Calculated properties

In4AlGaAs2Sb4 [C222] / DFT (LDA) (remark: doubtful: it includes the strain energy of another functional's geometry) / mixing energy relative to In2AlAsSb2 and In2GaAsSb2 in the F222 structure -0.405 meV atom⁻¹